formula	symmetry	case	theory	remark	result	expt.
Au5Ag2In6Sb2	P1	neutral In antisite on the Sb site (4-fold site), pure-element reservoirs, 30-atom supercell	DFT (PBEsol)	-	E_f -0.34 eV	-
BiSb3Se4Te2	-	As incorporated on the Te sublattice (next to 1 Bi and 5 Sb) in a sheet, 1 of 4 replaced	DFT (PBEsol)	-	WF 5.48 eV	-
Mn2FeGe	F-43m	-	hybrid DFT (HSE06)	-	calculated bandgap energy 0.00 eV	-
TaIrSi	Pnma	Hf substituting for Ta, 1 in 8	optPBE-vdW	doubtful: it includes the strain energy of another functional's geometry	substitution energy -0.92 eV	-
Sr2YScAg2S2Se4	C2/m	-	LAK	doubtful: it includes the strain energy of another functional's geometry	formation energy from the elements -1.65 eV atom⁻¹	-
Rh3Ni2Pt2	Cmcm	-	DFT (PBEsol)	-	D(E) averaged from about 0.4 eV below to about 0.4 eV above EF 1.550 states/eV per atom; electron spin polarization in an energy window around EF -8.37 %; maximum site-projected spin moment 0.639 μ_B; mixing enthalpy with respect to I4/mmm Rh3Ni4 and I4/mmm Rh3Pt4 -33.29 meV per atom	-
MnAu2Al	P63/mmc	-	DFT (r2SCAN)	-	D(E) averaged from about 0.4 eV below to about 0.4 eV above EF 0.254 states/eV per atom; electron spin polarization in an energy window around EF -2.29 %; maximum site-projected spin moment 4.422 μ_B	-
Y6MoO12	R-3	-	MACE-MPA-0 (machine-learned potential)	-	G_VRH 60.40 GPa; E_VRH 157.8 GPa; c11 208.7 GPa; c12 107.6 GPa; c13 86.90 GPa; c33 244.2 GPa	-
Ta5Mo4Ni	P4/mmm	(110) surface, 9.0 Å film	DFT (r2SCAN)	-	D(E) averaged from about 0.2 eV below to about 0.2 eV above EF 0.758 states/eV per atom	-
BiSnO2Br	Fmm2	-	MACE-MPA-0 (machine-learned potential)	-	mean atomic volume 20.7 Å³/atom	-
α-La2W2O9	-	Pr incorporated on the La sublattice (site 1 of 2), 1 of 4 replaced	hybrid DFT (HSE06)	doubtful	calculated largest energy gap near the Fermi level 4.284 eV; calculated energy of the lowest unoccupied state relative to the highest occupied state 4.284 eV; net spin magnetic moment per cell 2 μ_B; maximum site-projected spin moment 1.897 μ_B	-
Ta2O5	Cmmm	-	HSEsol	-	calculated largest energy gap near the Fermi level 3.605 eV; calculated energy of the lowest unoccupied state relative to the highest occupied state 3.605 eV	Ta2O5 (phase not stated): band gap 4.0 eV
SrVP2O8	C2/m	-	LDA+U	-	maximum site-projected spin moment 0.988 μ_B	-
Ru8Si	C2/m	-	SOGGA	-	D(E) averaged from about 0.4 eV below to about 0.4 eV above EF 0.960 states/eV per atom	-
NbNiAl2	I-4m2	-	AM05	-	D(E) averaged from about 0.4 eV below to about 0.4 eV above EF 0.824 states/eV per atom	-
GaS	R-3m	Ti incorporated on the Ga sublattice, 25% Ti-doped	rVV10	doubtful: the moment doesn't fit the electron count, so bands are partly filled on this k-mesh	calculated energy of the lowest unoccupied state relative to the highest occupied state 0.000 eV	-